First-principles data

Q: What does r2SCAN give for orthorhombic SrZrO3 (Pnma)?
A: The rms displacement u_rms of Sr along [100] at T = 298 K is 0.089 Å, the r.m.s. amplitude of vibration of strontium parallel to the b axis at 298 K is 0.086 Å, the u_rms,∥c(Sr, 298 K) is 0.083 Å, the rms displacement u_rms of Zr along [100] at T = 298 K is 0.057 Å, the r.m.s. amplitude of vibration of zirconium parallel to the b axis at 298 K is 0.058 Å and the u_rms,∥c(Zr, 298 K) is 0.058 Å.

Q: What does r2SCAN give for monoclinic gadolinium oxide (GdO2) (C2/m)?
A: The Gd-projected mean phonon frequency is 142 cm-1 and the O-projected mean phonon frequency is 401 cm-1.

Q: What does r²SCAN+U give for HfGeMoO6 (P42nm) (remark: has imaginary modes)?
A: The lowest phonon frequency ω_min (imaginary shown as negative) is -576 cm-1 and the highest phonon frequency ω_max is 814 cm-1.

Q: What does r2SCAN give for scheelite-type SrZnF4?
A: The rms vibrational amplitude of strontium along a single axis at T = 0 K is 0.041 Å, the rms vibrational amplitude of zinc along a single axis at T = 0 K is 0.047 Å and the rms vibrational amplitude of fluorine along a single axis at T = 0 K is 0.070 Å.

Task: estimate the r2SCAN result for Y6UO12 (R-3) (at 300 K).
Answer: median phonon mean free path for heat conduction 46 nm, median vg of heat-carrying phonons 3.2 km s⁻¹ and median lifetime of heat-carrying phonons 12 ps

Task: estimate the r²SCAN + SOC result for monoclinic silver mercury indium selenide (AgHg2InSe4) (Cm) (remark: The undoped crystal's own electrons and holes change the coefficient by 10 μV/K or more up to 10¹⁹ per cm³ at 300 K, up to 10²⁰ at 600 K and up to 10²⁰ at 900 K, and the second set's often at heavier doping and lower temperature too. Those values, of which some even have their sign reversed, hang on the gap, and on giving electrons and holes the same relaxation time. r2SCAN usually makes a gap too narrow. HSE06 gives these bands a gap of 0.23 eV).
Answer: relaxation-time-normalized electrical conductivity of the undoped crystal at 300 K 1.1 ×10¹⁸ per Ω m s, relaxation-time-normalized electrical conductivity of the undoped crystal at 600 K 2.7 ×10¹⁸ per Ω m s and relaxation-time-normalized electrical conductivity of the undoped crystal at 900 K 4.5 ×10¹⁸ per Ω m s

Q: What does r2SCAN give for cubic platinum indium gallium oxide (PtIn6Ga2O8) (Fm-3m)?
A: The average on-site IFC (Pt) is 356 N/m, the average on-site IFC (In) is 189 N/m, the average on-site IFC (Ga) is 291 N/m and the average on-site IFC (O) is 171 N/m.

Task: estimate the r²SCAN + SOC result for hole carriers in monoclinic AgGaTeSe (Cc) (remark: The undoped crystal's own electrons and holes change the coefficient by 10 μV/K or more up to 10¹⁸ per cm³ at 900 K, and the second set's often at heavier doping and lower temperature too. Those values hang on the gap, and on giving electrons and holes the same relaxation time. r2SCAN usually makes a gap too narrow. HSE06 gives these bands a gap of 1.20 eV).
Answer: Seebeck coefficient (1e+18 cm⁻³ doping, 300 K) 378 μV/K, Seebeck coefficient (1e+19 cm⁻³ doping, 300 K) 201 μV/K, Seebeck coefficient (1e+20 cm⁻³ doping, 300 K) 98 μV/K and Seebeck coefficient (1e+21 cm⁻³ doping, 300 K) 49 μV/K